First-principles data

RPA on RPBE's orbitals, for r2SCAN+rVV10's lowest face gives Ga4AsP3 (P-43m) a surface energy by the RPA of 1.01 J/m².
RPA on RPBE's orbitals, for r2SCAN's lowest face gives tetragonal CaYNiGa3 (P-4m2, no. 115) a surface energy by the RPA of 0.61 J/m².
RPA on RPBE's orbitals, for r2SCAN's lowest face predicts that hexagonal tungsten mononitride (P6_3/mmc, no. 194) has a surface energy by the RPA of 1.43 J/m².
RPA on RPBE's orbitals, for r2SCAN+rVV10's lowest face gives Zr3TiO (Pm-3m) a surface energy by the RPA of 1.79 J/m².